With r²SCAN+rVV10, we obtain for a (1 0 3) slab of AlKSb₄ (space group Pnma, #62) (remark: perhaps lowered by a distortion) a surface energy σ of 0.56 J/m^2.
With r²SCAN, we obtain for a (0 1 0) slab of Zn₂MgSe₃ (space group Cc, #9) a surface energy σ of 0.45 J/m^2.